r2SCAN + T-matrix and Boltzmann transport predicts that Sn on Si's site in 4H-SiC (space group P63mc) (4H polytype, hexagonal (h) Si site, neutral, averaged over directions) (remark: this method missed its lab check) has a threshold defect concentration (lowering the lattice thermal conductivity at 300 K by 10%) of 1.5e+18 cm⁻³ and a threshold defect concentration (lowering the lattice thermal conductivity at 300 K by 50%) of 4.8e+19 cm⁻³.